Simulation summary

| Compound | Space group | Case | Functional | Remark | Result |
|---|---|---|---|---|---|
| the gas-phase ion-pair formation e⁻ + MoSF3 → MoSF2⁺ + F⁻ + e⁻ | - | - | ωB97M-V//ωB97X-D3(BJ) | not checked against measurements | thermochemical threshold at 0 K 10.25 eV |
| amorphous TiO2 with 4.1 OH per nm² | - | reaction O-H* + MoO2(acac)2 → O-MoO(OH)(acac)2* (MoO2(acac)2 = bis(acetylacetonato)dioxomolybdenum), 1.46 nm² cell | rev-vdW-DF2//r2SCAN+rVV10 | r2SCAN+rVV10 missed its lab check on barriers; a higher saddle may lie on the way; a lower path may exist; a lower, reacted state exists; one patch of a glass that a learned potential made | activation barrier relative to the adsorbed state 1.21 eV |
| the gas-phase reaction Si(CH3)3(OCH3) + Si(NH2)(OSiH3)3 → Si(CH3)3(NHSi(OSiH3)3) + CH3OH | - | second reactant: a molecular model of an amino group on oxide; surface modeled: silicon oxynitride | ωB97X-D3(BJ) | - | new Si–N bond length in the first product 1.75 Å; Si-N Mayer BO (bond formed, product 1) 1.01; partial charge on the reaction-site silicon of the first product (Hirshfeld) 0.43 e; r(H–O) for the bond formed in the second product 0.96 Å; Mayer bond order (MBO) of the newly formed H–O bond in the second product 0.98 |
| *TaHCl4 → *TaCl4 + *H on Al3Ta(110) (Al-terminated) | - | - | harmonic transition-state theory on r2SCAN+rVV10//rev-vdW-DF2 | the same calculation in rev-vdW-DF2 missed its lab check on barriers | log10 kf(200 °C) in s⁻¹ 9.6; log10 kf(300 °C) in s⁻¹ 10.2; log10 kf(400 °C) in s⁻¹ 10.6 |
| an adatom of Au on free-standing monolayer 1T-ZrSe2 | - | - | r2SCAN+rVV10 | not checked against measurements | binding energy of the free neutral atom to the sheet (positive if bound) 2.02 eV |
| gas-phase dissociative ionization e⁻ + Mg(NEt2)(OH) → Mg(NEt2)⁺ (rearranged) + OH + 2 e⁻ | - | - | r2SCAN-D4//ωB97X-D3(BJ) | not checked against measurements | thermochemical threshold at 0 K 11.14 eV |
| bare Mo(110) | - | Cl atom (bonded to 3 Mo of the surface) of reacted MoO2Cl2 (split into ClMo (on Mo), 2 × O (on Mo) and Cl (on Mo)), coverage 0.89 per nm² | r2SCAN+rVV10 | other products may be lower | length of the shortest bond from chlorine to surface molybdenum 2.52 Å; distance from Cl to the farthest surface Mo atom bonded to it 2.57 Å; z − z(top heavy atom of the adsorbate-free surface) 2.0 Å |
| Ir(111) (clean surface) | - | reaction BuSH → C4H9S* + H* (by C-H scission; BuSH = butanethiol), 1.02 nm² periodic slab model | r2SCAN+rVV10 | - | Bader partial charge on the reacting C atom in the transition-state structure -0.10 e; Bader partial charge on the reacting H atom in the transition-state structure 0.04 e |
| amorphous InGaZnO4 quenched at 270 K/ps | - | O atom (bonded to 1 In and 3 Zn; 3.82 Å from the defect) at interstitial H (charge -1; as H on metal; nearest metals Ga at 1.8 Å, Zn at 1.8 Å, Zn at 2.0 Å, Ga at 2.7 Å and In at 3.5 Å) | r2SCAN | such values missed their lab check; a learned potential made the glass; usually not the lowest form at this charge | ¹⁷O NMR quadrupolar coupling parameter C_Q -4.76 MHz; quadrupole asymmetry parameter η 0.54 |
| the aqueous cleavage of the Si-O bond of Si(OSiH3)2(CH3)-OSiH3 (a cluster model of a low-k organosilicate) by OH⁻ with N(CH3)4⁺ | - | 3 further explicit waters, etchant at 1 mol/L, its parts already together, associative path | B3LYP-D4/C-PCM | this method missed its lab check | Gibbs free energy at 25 °C of the upper point relative to the lower point (points taken from the ωB97M-V barrier) 63.5 kJ/mol |
| non-crystalline In–Ga–Zn oxide with [In]:[Ga]:[Zn] = 10:1:1 | - | O atom (of a hydroxyl; neighbours In at 2.10 Å (which has 6 O), In at 2.20 Å (6 O), In at 2.27 Å (6 O); H at 1.037 Å; 1.04 Å from the defect) at interstitial H (charge +1; as a hydroxyl; nearest metals In at 2.5 Å, In at 2.6 Å, In at 2.8 Å, In at 2.9 Å and In at 2.9 Å) | LAK on r2SCAN geometries | such values missed their lab check; a learned potential made the glass; the structure isn't a minimum in HSE06; includes a lasting rearrangement of the glass | ¹⁷O NMR quadrupolar coupling parameter C_Q 4.07 MHz; quadrupole asymmetry parameter η 0.49 |
| TaSi2 thermal ALD with alternating Ta(CH3)3Cl2 and SiH2I2 pulses, Ta(CH3)3Cl2 first, on Si-terminated TaSi2(10-12) | - | doses: 10 Pa for 2 s then 100 Pa for 10 s, with 5 s purges | a mean-field microkinetic model on optB88-vdW//rev-vdW-DF2 (worse than guessing on published processes) | this model missed its lab check; the model has no sink for the precursor's carbon, so any that stays limits growth; some by-products' volatility is assumed; saturation is unsure, as dense layers rebuild the surface; self-limited growth, with solid SiC favoured | net per-cycle Si growth at 300 °C 0.65 atoms/nm²; net per-cycle Ta growth at 300 °C 0.33 atoms/nm²; net per-cycle Si growth at 400 °C 0.76 atoms/nm²; net per-cycle Ta growth at 400 °C 0.38 atoms/nm² |
| oxidation of the silicon model compound Si(SiH3)(OH)2–H at the Si–H bond with HO2⁻ in water | - | reactants plus 3 explicit H2O, etchant conc. 1 M, multistep oxidative route | DLPNO-CCSD(T)/CBS//B3LYP-D4 plus ωB97M-V/SMD solvation | this method missed its lab check; the change with temperature is unreliable | log10 k (Eyring, per bond, k in s⁻¹, 80 °C, 1 M etchant) 5.3 |
| disilicon dinitride oxide (Si2N2O) | Cmc21, No. 36 | silicon–nitrogen divacancy (v_Si–v_N), ground-state configuration in each charge state | r2SCAN | not checked against measurements | relaxation volume for q = +1, EF at the VBM -17.3 Å3; relaxation volume in charge state +1 with the Fermi level at the conduction band minimum -6.7 Å3 |
| reactant complex of the gas-phase oxidative addition Ru(dmbd)(CO)2 + NH3 → RuH(dmbd)(NH2)(CO)2 | - | singlet; dmbd: 2,3-dimethylbutadiene | r2SCAN-D4//ωB97X-D3(BJ) | not checked against measurements | ΔH(298 K) relative to separated reactants -101.2 kJ/mol |
| 3rd TS of Si-O scission in SiO2 wet etching (etchant H3PO4, water solvent, cluster model SiF3-OSi(OH)F2) | - | 3 further explicit waters, etchant at 1 mol/L, associative path; at this point: Si-O breaks and H transfer | B3LYP-D4/C-PCM | - | Si–O distance to the leaving group 3.213 Å; imag. freq. (abs. value) 46 cm^-1 |